DFT results

Calculations on a free-standing 1.3 nm thick (110) film of Al3Sc (space group Pm-3m) (9 atomic layers, both faces Al-terminated, with 4.2 H atoms/nm² adsorbed in an ordered layer on the top face, 300 K, current along [1-10]) with RPBE on rescaled r²SCAN geometries (remark: not checked against measurements) yield a ballistic conductance normalised to width of 7.81 G₀/nm, a ballistic electrical conductance divided by cross-section area of 0.460 ×10¹⁵ S/m², a Sharvin conductance per unit area relative to the bulk value of 0.819, a conductivity relative to bulk at the same constant relaxation time of 0.499 and a ballistic conductance relative to the clean film along the same crystal direction of 1.06.

Calculations on rhenium cluster (n = 3) on a monolayer MoS<sub>2</sub> support (most stable horizontal arrangement) with r²SCAN+rVV10 yield a shortest Re-Re internuclear distance in the cluster of 2.19 Å, a min. distance to a surface sulfur atom of 2.19 Å, a net Bader charge of the cluster of 1.18 e, a Hirshfeld-partitioned net spin moment on the supported cluster of 0.9 Bohr magnetons and a cluster–substrate binding energy excluding the relaxation of the detached cluster (positive = bound) of 4.24 eV.

Calculations on F on O's site next to Sr on Hf's site in HfZrO4 (space group Pc) (an ordered alloy, in its lowest form at each charge) with DD-r²SCAN (remark: not checked against measurements) yield a (−/3−) thermodynamic transition level above the valence band edge of 5.88 eV, a pressure coefficient of the energy separation from the VBM up to the (-1/-3) level of 9 meV/GPa and a ∂(E<sub>CBM</sub> − ε(-1/-3))/∂P of 5 meV/GPa.

With TASK, we obtain for H_i near the interfaces of the ZrO<sub>2</sub>/SiO<sub>2</sub>/Si(001) stack (1.3 Å into the amorphous SiO2 from interface 1, the upper (001) face of Si against SiO2, bonded to 1 O at charge +1, bonded to 1 Si at charge -1) (remark: one site in one model; its rebonding leaves an atom further out short of a bond; not converged with the cell's size; its depth differs with its charge; the same calculation in HSE06 missed its lab check) a disproportionation energy U_eff for 2 D^q → D^(q+1) + D^(q−1), q = 0 of 0.77 eV.